Calculated properties

hybrid DFT (HSE06) gives orthorhombic Fe2Pt3Al (Cmmm) a net magnetization of 1.2 Bohr magnetons per atom.
DFT-PBEsol gives an arsenic substitutional on tin (As(Sn)) (site 1 of 2) in orthorhombic CsRbMgSn (Amm2) (site fraction 1/8) (remark: doubtful) a substitutional energy of -0.7 eV.
hybrid DFT (HSE06) predicts that the (001) surface of AuAg (Pmma) (5.0 Å film) (remark: doubtful: it includes the strain energy of another functional's geometry) has a surface energy σ of 0.8 J/m^2.
hybrid DFT (HSE06) gives the (110) surface of WRuGe2 (Fm-3m) (8.6 Å film) an average DOS within approximately ±0.2 eV of the Fermi level of 0.571 states/eV per atom.
hybrid DFT (HSE06) gives monoclinic Pb2SeO4F2(001) surface (C2/c) (8.3 Å slab) a surface energy σ of 0.2 J/m^2.
DFT (r2SCAN) predicts that rhombohedral BaLaAsSe (R3m) has an elastic stiffness coefficient c44 of 37.35 GPa, a Poisson's ratio (Voigt–Reuss–Hill average) of 0.248, a longitudinal wave velocity of the polycrystalline aggregate of 4.127 km/s, a shear sound speed (polycrystalline) of 2.388 km/s and a Debye temperature from elastic constants of 245.6 K.
LAK predicts that a lead substitutional on germanium (Pb(Ge)) in monoclinic Ba2GeSe4 (P21/m) (site fraction 1/4) (remark: doubtful: it includes the strain energy of another functional's geometry) has a substitutional energy of 1.2 eV.
DFT-PBEsol gives orthorhombic RbC(010) surface (Pnma) (11.7 Å slab) a theoretical band-gap energy of 2.3 eV.
DFT (r2SCAN) predicts that orthorhombic Ca3S5O (Imm2) (remark: doubtful) has a conduction-band effective mass of 0.39 m₀.
DFT-PBEsol gives orthorhombic Nb6WMo5 (Immm) a volume of 16 A^3/atom.
DFT-PBEsol gives tetragonal Hf2ZrSnO8 (P-42m) a total (electronic + ionic) dielectric constant of 35.
DFT-PBEsol predicts that tetragonal SrAu2Ag2(100) surface (I4/mmm) (8.3 Å slab) (remark: doubtful) has an average DOS within approximately ±0.2 eV of the Fermi level of 0.451 states/eV per atom.
hybrid DFT (HSE06) gives orthorhombic CoNi5(100) surface (Cmmm) (10.4 Å slab) a theoretical band-gap energy of 0.0 eV.
DFT (LDA) gives a chlorine substitutional on oxygen (Cl(O)) in monoclinic LiNO3 (C2/c) (site fraction 1/18) a net magnetic moment of the simulation cell (spin only) of 1 μ_B and a largest on-site spin moment of 0.365 μ_B.
DFT (r2SCAN) predicts that orthorhombic Y6Rh5Ga(001) surface (Immm) (14.5 Å slab) (remark: doubtful) has an average DOS within approximately ±0.2 eV of the Fermi level of 0.652 states/eV per atom.
hybrid DFT (HSE06) predicts that a hydrogen substitutional on oxygen (H(O)) (site 2 of 2) in a sheet of MoO2Cl2 (site fraction 1/8) has a unit cell dimension a of 3.843 Å, a cell parameter along the b axis of 8.023 Å, a thickness between the outermost atoms of 4.479 Å, an avg. dopant–NN distance of 1.788 Å and an areal strain based on area per atom of -0.457 %.
DFT (r2SCAN) gives orthorhombic RbKPtTe2 (Imm2) a theoretical band-gap energy of 1.1 eV.
hybrid DFT (HSE06) gives CsRbNa2Se2 (P4mm) a theoretical band-gap energy of 2.9 eV.
hybrid DFT (HSE06) gives tetragonal ScHfZn2(110) surface (P4/mmm) (9.2 Å slab) (remark: doubtful: it includes the strain energy of another functional's geometry) a surface energy σ of 1.6 J/m^2.
SevenNet-0 (machine-learned potential) gives hexagonal Y3IrCuNiAl3 (P-6) a shear sound speed (polycrystalline) of 1.829 km/s and a Debye temperature from elastic constants of 230.3 K.
HLE17 predicts that a mercury substitutional on indium (Hg(In)) (site 2 of 2) in rhombohedral NaScIn2Cl6 (R3) (site fraction 1/8) has a net magnetic moment of the simulation cell (spin only) of 1 μ_B and a largest on-site spin moment of 0.483 μ_B.
hybrid DFT (HSE06) gives monoclinic Cu2NiSnO4 (P2/m) a theoretical widest DOS gap near the Fermi level EF of 1.972 eV, a theoretical electronic gap between occupied and empty levels of 1.972 eV and a largest on-site spin moment of 1.736 μ_B.
r2SCAN+D3(BJ)+SOC gives tetragonal WIr5Al4(101) surface (P4/mmm) (11.4 Å slab) (remark: doubtful: it includes the strain energy of another functional's geometry) a surface energy σ of 3.4 J/m^2.
DFT-PBEsol gives a neutral vacancy on the cadmium sublattice (V(Cd)) (site 2 of 3) in trigonal Cd7HgS2Se6 (P3m1) (32-atom supercell, referenced to the pure elements) an E_f of 3.3 eV.